Simulation summary

1. Au on Ti's site in amorphous Ti47N33O20, mean over sites: RPBE on r2SCAN geometries (remark: not checked against measurements; a learned potential made the glass; some hops don't start from their lowest state; only 2 sites gave a value; sites were chosen for an easy hop of the host's atom) barrier to hop into a neighbouring Ti vacancy 1.03 eV